First-principles data

We ran DFT-r2SCAN on NaCa₂Ga₂N₂F (Cmcm) and found that its shear modulus is 44 GPa and its Young's modulus is 109 GPa.
We ran DFT-r2SCAN on V₃Si₂N₆ (R3m) and found that its density is 4.61 g/cm³, its E_hull (compound itself excluded from the hull) is 91 meV/atom, its cohesive energy per atom is 5.93 eV per atom and its density of states at the Fermi level is 0.35 per eV per atom.
We ran DFT-r2SCAN on the (121) facet of Rb₃Te (Pnma) and found that its workfunction is 1.93 eV.
We ran DFT-r2SCAN on ScZr2N3F2 (Cmcm) and found that its density is 4.32 g/cm³, its E_hull (compound itself excluded from the hull) is 55 meV/atom and its cohesive energy per atom is 6.56 eV per atom.